Calculated properties

We ran DFT (PBEsol) on Ca2Si [Pnma] (on the lattice of Sr2Si) and found that its CBM effective mass is 0.28 mₑ.
We ran DFT (PBE) on AlGa3O6 [Cm, #8] ((010) in-plane biaxial strain of -1%) and found that its CBM effective mass is 0.27 mₑ.
We ran DFT-LDA on KAgBr2 [P-3m1, #164] and found that its CBM effective mass is 0.27 mₑ.
We ran DFT-LDA on Zr2Br5Cl3 [P1, #1] ((010) in-plane biaxial strain of +2.4%) (remark: doubtful) and found that its CBM effective mass is 3.09 mₑ.
When cubic CsPbBr3 [Pm-3m, #221] (+1.6% strain applied along the [111] axis) is calculated with DFT (PBE) (remark: doubtful: the result may have an error that comes from the set-up or the analysis), the CBM effective mass is 0.23 mₑ.
We ran DFT (PBEsol) on LiBiZr2Se6 [Pmm2, #25] (remark: doubtful) and found that its CBM effective mass is 0.58 mₑ.
We ran DFT (PBE) on Ba2Cd2BiAsF2 [P4mm] (+1% biaxial strain in the (001) plane, other dimensions held) and found that its CBM effective mass is 0.20 mₑ.
We ran rSCAN on Mg3ZnO4 [Imm2, #44] (+1% strain applied along the [100] axis) and found that its CBM effective mass is 0.33 mₑ.
We ran LDA+U on scacchite (MnCl2) [R-3m] (remark: not the ground state) and found that its CBM effective mass is 1.13 mₑ.
We ran DFT (PBE) on cubic KNbO3 (uniaxially strained by -2.4% along [111], zero transverse strain) (remark: doubtful: the result may have an error that comes from the set-up or the analysis) and found that its CBM effective mass is 0.39 mₑ.
When Al4Sb3Bi [P-4m2, #115] is calculated with PBE+D4 (remark: doubtful), the CBM effective mass is 0.14 mₑ.
We ran DFT (PBEsol) on LaYLu2O6 [Pm, #6] (-1% strain applied along the [100] axis) and found that its CBM effective mass is 0.60 mₑ.